Calculated properties

Q: What does DFT-HSE06 give for Ti3La4O12 (space group R-3)?
A: The static dielectric constant is 60.3.

Q: What does DFT-r2SCAN give for NbZrY5O12 (space group P1)?
A: The volume is 13.2 Å³ per atom.